Calculated properties

[WC] calcium zirconium oxide (No. 161) (remark: doubtful: it includes the strain energy of another functional's geometry): E_f = -3.4 eV atom⁻¹; vs lab value: CaZrO3 (perovskite, Pnma): formation enthalpy = -1766.9 kJ/mol, or -3.6625 eV/atom (298.15 K)
[PBEsol+DMFT] Mg3RhAl3Si2 (P-62m), (10-10) surface, 11.6 Å film: largest screened d-shell local moment in the paramagnetic phase = 0.000 Bohr magnetons, instantaneous d-shell moment (maximum over sites) = 1.032 Bohr magnetons, m*/m_band = 1.005